Within r2SCAN, orthorhombic Nb$_{3}$RuIr$_{2}$ (Cmmm) is found to have a unscreened plasma energy of free electrons of 7.17 eV, a least unscreened plasma energy over polarisations of 6.89 eV, a lowest plasmon of 12.95 eV, a sunlight absorbed by an opaque piece of 35 %, a daylight through a 10 nm film of 11 % and a width of hyperbolic range of 0.00 eV. Within r2SCAN, orthorhombic ordered Sr$_{0.25}$Ca$_{0.75}$ (Imm2) is found to have a volume of 46.7 Å³ per atom. Within r2SCAN, tetragonal Y$_{2}$Pd$_{4}$CuGa$_{3}$ (P-4m2) is found to have a resistivity times mean free path along worst axis of 23.5 ×10⁻¹⁶ Ω m². Within r2SCAN, monoclinic SrCa$_{2}$Mg$_{2}$ (P2$_{1}$/m) is found to have a bulk modulus of 22 GPa. Within r2SCAN, tetragonal La$_{2}$CoRh$_{4}$P$_{3}$ (P-4m2) is found to have a resistivity times mean free path along worst axis of 58.2 ×10⁻¹⁶ Ω m² and a spin polarisation of current of 32 %. MnAu8Al2 (P-1) was studied in r2SCAN, where its magnetisation equals 0.28 T and its spin polarisation at Fermi level equals -6 %. Within r2SCAN, YbCoH4 (Cmcm) is found to have a theoretical whole band gap of the insulating spin of 1.20 eV. Within r2SCAN, tetragonal La$_{2}$Ni$_{3}$ZnGe$_{4}$ (P-4m2) is found to have an interband ε2 (0.5 eV) of 42, an interband ε2 (0.75 eV) of 34, an interband ε2 (1 eV) of 25, an interband ε2 (1.25 eV) of 18, an interband ε2 (1.5 eV) of 14 and an interband ε2 (2 eV) of 13. Within r²SCAN+U+rVV10, monoclinic KBaMnCl$_{5}$ (C2/c) is found to have an electron mass (at 12° from the normal to the bc plane) of 0.45 m_e, an electron mass (along b) of 0.47 m_e and an electron mass (at 12° from c) of 0.52 m_e. Within r²SCAN+U, tetragonal Ra$_{2}$MnGe$_{2}$O$_{7}$ (P-42$_{1}$m) is found to have a mean Bader basin volume (Ra) of 28.9 Å³, a mean Bader basin volume (Mn) of 13.2 Å³, a mean Bader basin volume (Ge) of 8.5 Å³ and a mean Bader basin volume (O) of 17.3 Å³. Within r2SCAN, hexagonal Y$_{3}$Mg$_{3}$RhPdCu (P-6) is found to have a field gradient Vzz (Y) of 3.62 ×10²¹ V/m², a field gradient's asymmetry (Y) of 0.64, a field gradient Vzz (Mg) of -0.37 ×10²¹ V/m², a field gradient's asymmetry (Mg) of 0.44, a quadrupole coupling size (Mg) of 1.78 MHz and a highest NQR line (Mg) of 0.515 MHz. The 151Eu Mössbauer spectrum of monoclinic Sr$_{2}$EuTeO$_{6}$ (P2$_{1}$/c) was studied in r2SCAN, where its isomer shift against EuF3 (Eu) equals -9.3 mm/s, its quadrupole coupling (Eu) equals -4.43 mm/s, its field gradient Vzz (Eu) equals -3.52 ×10²¹ V/m² and its field gradient's asymmetry (Eu) equals 0.87. Within r2SCAN, trigonal Ba$_{2}$MgF$_{6}$ (P-3m1) is found to have an electron density of states mass of 2.5 m_e, an effective density of conduction states at 300 K of 1e+20 per cm³, a distance to the next conduction band of 0.00 eV, a hole mass of 2.5 m_e, a hole density of states mass of 3.6 m_e and an effective density of valence states at 300 K of 1.7e+20 per cm³. Within r²SCAN+rVV10, C6H2PO2F5 (P21) is found to have an electrons per atom (filled shells, O 2p) of 5.0, a band centre from the valence band top (filled shells, O 2p) of -3.32 eV, an electrons per atom (filled shells, F 2p) of 5.2 and a band centre from the valence band top (filled shells, F 2p) of -6.01 eV. Within r2SCAN, monoclinic La$_{2}$GaGe$_{2}$ (C2/m) is found to have a mean interband ε2 from 800 to 2500 nm of 26. trigonal K$_{2}$Hf(PO$_{4}$)$_{2}$ (P-3) was studied in r²SCAN + spin-orbit coupling, where its valence spin splitting equals 0.00 meV, its valence spin splitting coefficient α equals 0.00 eV Å, its conduction spin splitting equals 0.00 meV and its conduction spin splitting coefficient α equals 0.00 eV Å.